Calculated properties

| Formula | Space group | Theory | Remark | Result |
|---|---|---|---|---|
| Cs₂LiO₆Os₂ | #148 | SevenNet-l3i5 (machine-learned potential) | doubtful: it relaxed to a cell whose proportions differ from the given one's by over 8% | elastic constant C11 13.13 GPa; elastic constant C12 14.60 GPa; elastic constant C13 0.17 GPa; elastic constant C33 0.40 GPa; elastic constant C44 -0.14 GPa |
| Mn₃Ni₅ | #229 | PET-OMat-S (machine-learned potential) | - | elastic constant C11 144.9 GPa; elastic constant C12 162.4 GPa; elastic constant C44 119.8 GPa |
| rutile HfO₂ | - | DFT-PBEsol | - | elastic constant C11 284.0 GPa; elastic constant C12 201.7 GPa; elastic constant C13 157.6 GPa; elastic constant C44 106.1 GPa |
| B2 RuTa | - | AM05 | doubtful: the cell is unstable against strain in DFT | elastic constant C11 156.8 GPa; elastic constant C12 330.4 GPa; elastic constant C44 92.33 GPa |